Computed values

The reaction O-H* + Ru(EtCp)2 → O-Ru(EtCp)* + EtCpH (Ru(EtCp)2 = bis(ethylcyclopentadienyl)ruthenium) at a full inhibitor layer of bis(dimethylamino)dimethylsilane (bound by SiMe2(NMe2)2 + H* → SiC4H12N* + C2H7N; 1.9 per nm²) on model Ru native oxide: disordered RuO2 overlayer on Ru(0001), 3.8 OH per nm² (1.57 nm² surface unit cell, gas-phase pressure of 10 Pa) was studied in transition-state theory on rev-vdW-DF2//r²SCAN+rVV10 (remark: not checked against measurements; a spectator ligand has slipped on or left its metal; its electronic state is in doubt; one patch of a glass that a learned potential made; with estimated vibrations), where its Arrhenius activation energy of the reaction from the adsorbed state (250 °C) equals 2.60 eV, its log10 of the rate constant of the reaction from the adsorbed state in s⁻¹ (250 °C) equals -12.5 and its log10 of the reaction probability per collision (250 °C) equals -26.6.
The reaction RuCp2 → Ru(C5H5)* + C5H5* (RuCp2 = bis(cyclopentadienyl)ruthenium) on amorphous HfO2 with no terminating surface groups (1.19 nm² surface unit cell, gas-phase pressure of 10 Pa) was studied in transition-state theory on ωB97M-V//r²SCAN+rVV10 (remark: r2SCAN+rVV10 missed its lab check on sticking probabilities; an approximate top, which may be no true saddle; one patch of a glass that a learned potential made; the product can fall back, so it assumes a further step that takes 1 s), where its log10 of the net rate per site in s⁻¹, ignoring competing reactions (150 °C) equals -8.5, its log10 of the net rate per site in s⁻¹, ignoring competing reactions (250 °C) equals -6.1, its log10 of the net rate per site in s⁻¹, ignoring competing reactions (350 °C) equals -6.7 and its log10 of the net rate per site in s⁻¹, ignoring competing reactions (450 °C) equals -7.5.